Computed values

DFT (r2SCAN) run on LaCuZn2Ga (Imm2) finished: bulk modulus B0 = 83 GPa
r2SCAN+rVV10 run on La₈SnBi₃Te₄ (R3̄m) finished: average atomic basin volume of lanthanum from Bader analysis = 25.0 Å^3, average atomic basin volume of tin from Bader analysis = 45.2 Å^3, average atomic basin volume of bismuth from Bader analysis = 46.0 Å^3, average atomic basin volume of tellurium from Bader analysis = 44.3 Å^3
DFT (r2SCAN) run on W2CoB2 (Immm) finished: unscreened free-electron (Drude) plasma energy = 4.45 eV, unscreened plasma energy (minimum over polarisation directions) = 3.75 eV, solar absorptance of an opaque sample = 43 %, luminous transmittance of a 10 nm thick film = 19 %, energy width ΔE of the hyperbolic window = 0.00 eV, mean interband ε″ (800–2500 nm) = 37
hybrid DFT (HSE06) run on LiNiTc₂O₈ (P3̄m1) finished: calculated spin-resolved band gap (one channel) = 3.89 eV
r2SCAN shifted to the HSE06 gap run on LuYN₂ (R3̄m) finished: n⊥c (λ = 589 nm) = 3.16, RI at 589 nm (along c) = 3.17
DFT (r2SCAN) run on La6CoPt2 (P21/c) finished: average atomic basin volume of lanthanum from Bader analysis = 29.8 Å^3, average atomic basin volume of cobalt from Bader analysis = 23.5 Å^3, average atomic basin volume of platinum from Bader analysis = 35.9 Å^3
r2SCAN+rVV10 run on LaMnSb2 (P4/nmm) finished: principal component of the electric field gradient at the lanthanum site = -2.86 ×10²¹ V/m², electric field gradient asymmetry η at the lanthanum nucleus = 0.00, absolute value of eQV_zz/h at the lanthanum nucleus = 14.2 MHz, position of the highest-frequency peak in the lanthanum NQR spectrum = 3.05 MHz, principal component of the electric field gradient at the manganese site = -1.18 ×10²¹ V/m², electric field gradient asymmetry η at the manganese nucleus = 0.00
r2SCAN+rVV10 run on CuSe3I (R-3m) finished: formation energy from the elements = -0.11 eV atom⁻¹
DFT (r2SCAN) run on LaY₂Co₂ (C2/c) finished: average atomic basin volume of lanthanum from Bader analysis = 27.2 Å^3, average atomic basin volume of yttrium from Bader analysis = 19.6 Å^3, average atomic basin volume of cobalt from Bader analysis = 26.3 Å^3
DFT (r2SCAN) run on LiAgPtCl₆ (P3̄1c) finished: hole effective mass in the ab plane = 2.0 m_e, effective mass of holes in the c direction = 1.0 m_e
r2SCAN shifted to the HSE06 gap + spin-orbit coupling run on RbLiPbBr₄ (P2₁/m) finished: index of refraction along b at a wavelength of 589 nm = 1.99, refractive index at 589 nm in a direction 32° from the a axis = 2.07, n (λ = 589 nm, E at 12° to c) = 2.11
DFT (r2SCAN) run on Ta₄MnFe₃ (P4/mmm) finished: ε2^inter(3 eV) = 23, ε2^inter(5 eV) = 15
DFT (r2SCAN) run on TiWB₂ (Amm2) finished: formation energy from the elements = -0.82 eV atom⁻¹
r2SCAN+rVV10 run on C6H8FeN10O2S2 (C2/c) finished: average atomic basin volume of iron from Bader analysis = 8.8 Å^3, average atomic basin volume of carbon from Bader analysis = 9.7 Å^3, average atomic basin volume of oxygen from Bader analysis = 17.8 Å^3, average atomic basin volume of nitrogen from Bader analysis = 13.5 Å^3, average atomic basin volume of hydrogen from Bader analysis = 3.7 Å^3, average atomic basin volume of sulfur from Bader analysis = 32.6 Å^3
r2SCAN+rVV10 run on C4H10Cl4MoO2 (Cc) finished: principal component of the electric field gradient at the molybdenum site = -12.0 ×10²¹ V/m², electric field gradient asymmetry η at the molybdenum nucleus = 0.45, absolute value of eQV_zz/h at the molybdenum nucleus = 6.37 MHz, position of the highest-frequency peak in the molybdenum NQR spectrum = 1.84 MHz
DFT (r2SCAN) run on Sr2PdGa3Sn4 (P-4m2) finished: ε2^inter(3 eV) = 16, ε2^inter(5 eV) = 5.8
r2SCAN+rVV10 shifted to the HSE06 gap run on RbHgPuS₃ (Cmcm) finished: na(589 nm) = 2.67, index of refraction along b at a wavelength of 589 nm = 2.30, RI at 589 nm (along c) = 2.72
DFT (r2SCAN) run on HfZrSi₂ (Pmc2₁) finished: ε2^inter(0.5 eV) = 62, ε2^inter(0.75 eV) = 48, ε2^inter(1 eV) = 39, ε2^inter(1.25 eV) = 31, ε2^inter(1.5 eV) = 27, ε2^inter(2 eV) = 19
r2SCAN+rVV10 run on K₂U₂NpS₆ (C2/m) finished: g(EF) = 0.15 per eV per atom
r2SCAN+rVV10 run on KNa₂TlCl₆ (R3) finished: K 3p electron count per atom (filled states) = 6.0, VBM-referenced center of mass of the occupied K 3p partial DOS = -10.85 eV, Tl 6s electron count per atom (filled states) = 1.0, VBM-referenced center of mass of the occupied Tl 6s partial DOS = -5.16 eV, Tl 6p electron count per atom (filled states) = 1.3, Cl 3p electron count per atom (filled states) = 5.6
DFT (r2SCAN) run on Tc₅Si₃ (I4/mcm) finished: g(EF) = 0.82 per eV per atom
DFT (r2SCAN) run on SrZnGe (P6̄m2) finished: ρ × λ (worst axis) = 52.8 ×10⁻¹⁶ Ω m²
r2SCAN+rVV10 run on Ba2GeSe2S2 (P21/m) finished: m*_DOS (electrons) = 0.68 m_e, conduction band effective density of states Nc at 300 K = 1.4e+19 cm^-3, E_CB2 − E_CB1 = 0.53 eV, hole effective mass = 0.88 m_e, hole density-of-states effective mass = 1.3 m_e, 300 K effective density of valence-band states NV = 3.6e+19 cm^-3
DFT (r2SCAN) run on EuSnSi₃O₉ (P6̄c2) finished: calculated bandgap = 0.16 eV
DFT (r2SCAN) run on Ba₄Sr₃Ca (C2/m) finished: formation energy from the elements = -0.01 eV atom⁻¹
DFT (r2SCAN) run on Cs₂CdU₃O₁₂ (R3̄m) finished: calculated bandgap = 0.00 eV
DFT (r2SCAN) run on BaIr₂GeAs (I4mm) finished: Drude plasma energy ħΩ_p = 3.60 eV, Fermi velocity vF (rms) = 5.10 ×10⁵ m/s, resistivity–mean free path product (ρλ) = 20.8 ×10⁻¹⁶ Ω m², minimum plasma energy ħω_p = 3.03 eV, highest plasma frequency ωp in any direction = 3.85 eV, resistivity–mean free path product along the best axis = 18.5 ×10⁻¹⁶ Ω m²
DFT (r2SCAN) run on CaRhZn (Imma) finished: 3d-projected local density of states at the Fermi level per eV per calcium atom = 0.31, 4d-projected local density of states at the Fermi level per eV per rhodium atom = 0.47, 3d-projected local density of states at the Fermi level per eV per zinc atom = 0.012
DFT (r2SCAN) run on Ca₂YAu₆ (C2/m) finished: formation energy from the elements = -0.73 eV atom⁻¹
DFT (r2SCAN) run on DyFe4Si2 (Pnnm) finished: avg. Bader charge (Dy) = 1.55 e, avg. Bader charge (Fe) = -0.05 e, avg. Bader charge (Si) = -0.67 e
r2SCAN+U+rVV10 run on TlYCrBr₆ (C2) finished: net magnetization = 0.44 Bohr magnetons per atom
DFT (r2SCAN) run on Sc₆As₅S (C2/m) finished: L* (CIELAB colour) = 69, a* (CIELAB colour) = -1, CIELAB b* (+ yellow, − blue) = 1, CIELAB chroma = 1